DFT results

| formula | symmetry | system | method | resistivity–mean free path product in the basal plane [10⁻¹⁶ Ω m²] | ρλ figure of merit for c-axis transport [10⁻¹⁶ Ω m²] | strain energy per atom [meV/atom] | stress along the uniaxial loading direction (positive for tension) [GPa] |
|---|---|---|---|---|---|---|---|
| Mo | Im-3m | -1.5% uniaxial strain along [001] | DFT-r2SCAN | 6.235 | 6.111 | 4.644 | -6.461 |